Computed values

[hybrid DFT (HSE06)] ordered AcLa2O4I0.5Br0.5 (space group I4/mmm, no. 139): energy of mixing from AcLa2O4I and AcLa2O4Br in the P4/mmm structure = 0.632 meV/atom